DFT results

[HSE06-D3(BJ)//r2SCAN+rVV10] otherwise passivated Si(110):H surface, reaction SnH3* + H* → SnH2* + H2(g) (elimination from an adsorbed fragment; the group's H leaves with the other site's H) at two bonded surface atoms (Ge-SnH3 and Ge-H), in-plane supercell area of 1.25 nm² (remark: not checked against measurements): ΔE_rxn to the separated products at the best site found = 1.28 eV
[HSE06] S-decorated regular Si-Si bond near the SiO2/Si(001) interface, z = 0.2 Å into amorphous SiO2, with z = 0 at interface 2 (remark: one site in one model; shallow levels aren't counted; includes a wider rearrangement of the stack): thermodynamically stable charge state across the entire band gap of Si = 0.00 e
[rev-vdW-DF2] reaction TaI5(g) + (CH3)3CNH2(g) → TaN(s) + 1/4 CH3C(CH2)CH3(g) + CH2CCH2(g) + 5 HI(g) (remark: this method missed its lab check, putting depositions too far uphill): reaction energy (electronic) = 4.50 eV, reaction free energy ΔG(T = 200 °C, p_i = 1 bar for each gas) = 0.88 eV, reaction free energy ΔG(T = 300 °C, p_i = 1 bar for each gas) = 0.29 eV, reaction free energy ΔG(T = 400 °C, p_i = 1 bar for each gas) = -0.30 eV
[transition-state theory on rev-vdW-DF2//r2SCAN+rVV10] clean InN(10-10) surface, reaction SiH4(g) → SiH3* + H* (dissociative adsorption; SiH3 goes to the In atom and H to the N atom) at two top atoms that face each other across a trough (bare In and bare N), A = 1.61 nm² per surface cell (remark: r2SCAN+rVV10 missed its lab check on barriers; a lower path may exist): log rate (base 10, s⁻¹ per free site) with the gas at 1 Torr as the initial state, at 400 °C = 2.7, log rate (base 10, s⁻¹ per free site) with the gas at 1 Torr as the initial state, at 550 °C = 2.9, log rate (base 10, s⁻¹ per free site) with the gas at 1 Torr as the initial state, at 700 °C = 3.0, log10 k (s⁻¹) for barrier crossing from the adsorbed state, 400 °C = 9.7, log10 k (s⁻¹) for barrier crossing from the adsorbed state, 550 °C = 10.2, log10 k (s⁻¹) for barrier crossing from the adsorbed state, 700 °C = 10.6